DFT results

Within r2SCAN ΔSCF on r2SCAN+rVV10 geometries, a Cl atom (bonded to Si; accepting an H bond from O; one of 2 alike) of intact adsorbed SiCl2 on hydroxylated α-Al2O3(0001), with 15.3 bridging OH per nm² (coverage 0.73 per nm²) (remark: its lab check passed, but had no case like this) is found to have a core-level Cl 2p3/2 binding energy (from the vacuum level of the adsorbate-free surface, calibrated to one measured line) of 203.19 eV.

Within transition-state theory on r2SCAN+rVV10, the etch step (*O)3Si(OH) + HCl(g) → (*O)2SiCl(OH) + *OH (HCl breaking the Si-O back bond) on α-cristobalite SiO2(101) with 4.9 single silanols per nm² (1.63 nm² cell) (remark: this method missed its lab check on barriers) is found to have a log10 of the rate of crossing the barrier in s⁻¹ (from the gas at 1 Torr, per free site, 25 °C) of -15.7, a log10 of the rate of crossing the barrier in s⁻¹ (from the gas at 1 Torr, per free site, 250 °C) of -8.2, a log10 of the rate of crossing the barrier in s⁻¹ (from the gas at 1 Torr, per free site, 600 °C) of -4.1, a log10 of the rate constant of crossing the barrier in s⁻¹ (from the adsorbed state, 25 °C) of -12.2, a log10 of the rate constant of crossing the barrier in s⁻¹ (from the adsorbed state, 250 °C) of -1.8 and a log10 of the rate constant of crossing the barrier in s⁻¹ (from the adsorbed state, 600 °C) of 3.7.

a free-standing (110) film of 2 cation layers cut from α-PbO2-type (Pbcn) TiO2 (indexed on a 4.5 × 5.5 × 4.9 Å cell, bare) was studied in r2SCAN+rVV10 (remark: not checked against measurements), where its effective coordination number in cation layer 1 (counted from the surface, mean of both faces) equals 5.0.

Within RPBE ΔSCF on r2SCAN+rVV10 geometries, a surface Ru atom (bonded to H, 6 Al and 4 Ru, and to C of the adsorbate; 0.1 Å above the adsorbate-free surface's top heavy atom; one of 3 alike) beside reacted (benzene)(1,3-cyclohexadiene)ruthenium (split into C12H13Ru (on Al and Ru) and H (on Ru)) on clean RuAl(110) slab (coverage 1.00 × 10¹⁴ cm⁻²) (remark: its lab check passed, but had no case like this; its calibration, in a metal, may not carry over; other products may be lower) is found to have a core-level Ru 3d5/2 binding energy (from the Fermi level, calibrated to one measured line) of 279.08 eV.

LuPdGa2 in Cmcm (r2SCAN structure, axes a < c < b) was studied in PBEsol + Boltzmann transport with a constant mean free path (remark: the same calculation in r2SCAN missed its lab check), where its ordinary weak-field Hall coefficient at 295 K (negative if electron-like) (field along a) equals 3.47 ×10⁻¹⁰ m³/C, its ordinary weak-field Hall coefficient at 295 K (negative if electron-like) (field along b) equals 6.30 ×10⁻¹⁰ m³/C, its ordinary weak-field Hall coefficient at 295 K (negative if electron-like) (field along c) equals 3.31 ×10⁻¹⁰ m³/C and its ordinary weak-field Hall coefficient at 295 K (negative if electron-like) (averaged over directions) equals 4.36 ×10⁻¹⁰ m³/C.

Within GGA-PBEsol, diffusion of the Si self-interstitial along the coincidence interface of Si-terminated CoSi2(111) with Ti(0001) (heterointerface cell of 7:12 surface cells at 10.9°, Ti lattice strained to fit by -2.2% and -2.2%) (remark: the same calculation in r2SCAN missed its lab check; an idealized interface; may depend on the cell's width; metastable, as the host can rebuild around the defect; the defect probably lies lower away from the interface; not relaxed in its magnetic state; the defect's lowest form includes an antisite, and might come apart; the interface was relaxed in a higher electronic state) is found to have a segregation energy from the same defect in bulk CoSi2 (negative if bound) of -1.45 eV.

SiCl₄* → SiCl₃* + Cl* on the Ni/Si-terminated NiSi(010) surface (lattice parameters b < a < c) was studied in r2SCAN+rVV10//rev-vdW-DF2 (remark: the same calculation in rev-vdW-DF2 missed its lab check), where its activation barrier from the adsorbed reactant equals 0.51 eV and its energy of the transition state relative to the gas-phase reactant equals 0.05 eV.

*SiH₃OCH(CH₂N(CH₃)₂)(CH₃) → *SiH₂OCH(CH₂N(CH₃)₂)(CH₃) + *H on δ-Ni₂Si(100) (Ni-term., b < a < c) was studied in rev-vdW-DF2 (remark: it probably has a faster way to split), where its Si-H distance in the transition state (breaking bond) equals 2.11 Å, its magnitude of the transition state's imaginary frequency (rigid slab) equals 319 cm-1, its net Bader charge on the adsorbate in the transition state equals 0.06 e and its zero-point correction to the forward barrier equals -0.04 eV.

CaTiO₃ (perovskite, 8 f.u. cell, 1 Y in place of Ti, 1 F in place of O) (minimum-energy configuration among those sampled, fully optimized, P1 symmetry, a ≤ b ≤ c in pseudocubic notation) was studied in r2SCAN+rVV10 (remark: not checked against measurements; the cell is polar, so this may be a frozen ferroelectric's response; includes local shifts around the defects), where its ionic polarization from formal charges equals 9.4 μC/cm².

HfO₂, polar orthorhombic phase (Pca21) ((011) film, equibiaxial strain -1%, lowest known unconstrained path from this search for polarization switching in 32 f.u.) was studied in HSE06 on r2SCAN+rVV10 geometries (remark: not checked against measurements), where its switching barrier equals 33.4 meV per formula unit.

The reaction OH* + BuSH → SBu* + H2O (BuSH = butanethiol) on disordered RuO2 layer on Ru(0001), with 3.8 OH per nm² (a model of ruthenium's native oxide) (1.57 nm² cell, gas at 10 Pa) was studied in transition-state theory on rev-vdW-DF2//r2SCAN+rVV10 (remark: this method missed its lab check on sticking probabilities; its electronic state is in doubt; one patch of a glass that a learned potential made), where its Arrhenius activation energy of the reaction from the adsorbed state (250 °C) equals 0.82 eV, its log10 of the rate constant of the reaction from the adsorbed state in s⁻¹ (250 °C) equals 5.0, its log10 of the reverse rate constant in s⁻¹ (250 °C) equals 3.2 and its log10 of the reaction probability per collision (250 °C) equals -0.6.

the elementary step CH₃C(N)NC(CH₂)CH₂O* + * → CH₃C(N)NC(CH₂)CH₂* + O* on Cu(111) was studied in rev-vdW-DF2, where its C-O distance in the transition state (breaking bond) equals 2.10 Å, its magnitude of the transition state's imaginary frequency (rigid slab) equals 263 cm-1, its net Bader charge on the adsorbate in the transition state equals -1.74 e and its zero-point correction to the forward barrier equals -0.09 eV.

An O atom (bonded to 2 In, 1 Ga and 1 Zn; 2.62 Å from the defect) at interstitial H (charge -1; as a hydroxyl; nearest metals Zn at 2.4 Å, Zn at 2.7 Å, In at 2.7 Å, In at 2.7 Å and In at 2.8 Å) in amorphous In-Ga-Zn oxide (In:Ga:Zn = 1:3:6) was studied in r²SCAN (remark: not checked against measurements; a learned potential made the glass; metals trap two of the electrons, and in HSE06 such forms are almost never as stable as charge +1; includes a lasting rearrangement of the glass; without the cell's charged background, about 0.2 eV higher per unit of positive charge; with the core hole its sign may differ), where its initial-state O 1s binding-energy shift (relative to its element's mean in the defect-free film) equals -0.14 eV and its initial-state O 1s binding-energy shift (relative to the same atom without the defect) equals -0.04 eV.

Within r2SCAN ΔSCF on r2SCAN+rVV10 geometries, an O atom (in ClMoO2; bonded to Mo) of the adsorbed product of the step O-H* + MoO2Cl2 → O-MoO2Cl* + HCl on hydroxyl-terminated hexagonal La₂O₃(0001) with a surface OH density of 10.0 nm⁻² (coverage 0.83 × 10¹⁴ cm⁻²) (remark: not checked against measurements; one of several forms of this termination; the surface is metastable, as it has a lower form; the product may have lower forms; a little less sure, as it converged slowly) is found to have a core-level O 1s binding-energy shift (relative to O bonded to Mo in gaseous MoO2Cl2) of -3.88 eV and a final-state (screening) part of the O 1s shift (relative to O bonded to Mo in gaseous MoO2Cl2) of -1.42 eV.

Interstitial Ge in zinc-blende SiGe in F-43m (an ordered alloy, charge +2, atom: Ge with 4 Si at 2.52 to 2.53 Å and 6 Ge at 2.86 Å, part of the defect) was studied in r2SCAN ΔSCF (remark: such values missed their lab check; one k-point can split like atoms by about 0.3 eV), where its core-level Ge 2p binding-energy shift (relative to the perfect crystal) equals 1.50 eV, its initial-state part of the Ge 2p shift (relative to the perfect crystal) equals 1.56 eV and its final-state (screening) part of the Ge 2p shift (relative to the perfect crystal) equals -0.06 eV.

The reaction SiMe3Cl → SiC3H9* + Cl* (SiMe3Cl = chlorotrimethylsilane) on bare W(110) slab (surface cell area 1.13 nm², p = 10 Pa) was studied in transition-state theory on r2SCAN+rVV10 (remark: this method missed its lab check on sticking probabilities; with estimated vibrations), where its log10 of the net rate per site in s⁻¹, ignoring competing reactions (150 °C) equals 3.3, its log10 of the net rate per site in s⁻¹, ignoring competing reactions (250 °C) equals 2.7, its log10 of the net rate per site in s⁻¹, ignoring competing reactions (350 °C) equals 2.3 and its log10 of the net rate per site in s⁻¹, ignoring competing reactions (450 °C) equals 2.0.